Simulation summary

1. Bi2SiSe5 (#14): r2SCAN+rVV10 atomic volume 29.4 Å^3/atom